bcc-Mo Σ5 (001) twist grain boundary containing Mn, substituted for Mo, areal solute concentration 2.01 atoms/nm² by DFT (PBEsol) (remark: the functionals differ on the solute's moment) → Mn dopant magnetic moment 1.21 μ_B